{"formula": "PtAu3", "sg": "P4/mmm", "case": "(110) surface, 6.1 Å film", "xc": "TM", "calculated energy band gap [eV]": 0.00}
{"formula": "LaCuO3", "sg": "Imma", "case": "Pd substituting for Cu, 1 in 8", "xc": "r2SCAN meta-GGA", "D(E) averaged from about 0.4 eV below to about 0.4 eV above EF [states/eV per atom]": 0.244}
{"formula": "BaLaPd₂Ga₂", "case": "slab cut parallel to the (112̄0) plane, about 9 Å thick, with Pb for the outermost Ga", "xc": "DFT (PBEsol)", "D(E) averaged from about 0.2 eV below to about 0.2 eV above EF [states/eV per atom]": 0.734}
{"formula": "Ti16Al15Ge", "sg": "I4/mmm", "xc": "AM05", "D(E) averaged from about 0.4 eV below to about 0.4 eV above EF [states/eV per atom]": 0.880}
{"formula": "Ca₂MnNi₄As₃", "sg": "P4̄m2, no. 115", "case": "neutral interstitial hydrogen (Hᵢ), 30-atom cell, from the pure elements", "xc": "SOGGA11", "remark": "not the ground state; doubtful: it includes the strain energy of another functional's geometry", "E_f [eV]": 0.02}
{"formula": "Nb₂RhAl₃", "sg": "P6₃/mmc, no. 194", "xc": "MS1", "formation enthalpy [eV per atom]": -0.66}
{"formula": "Ti₆In₂N", "sg": "P3̄m1, no. 164", "xc": "HSE12s", "calculated energy band gap [eV]": 0.00}
{"formula": "InGa₅As₃Sb₃", "sg": "Pm, no. 6", "case": "neutral antimony vacancy (V_Sb) (next to 4 Ga), 24-atom cell, from the pure elements", "xc": "r2SCAN+SOC", "remark": "doubtful: it includes the strain energy of another functional's geometry", "E_f [eV]": 2.86}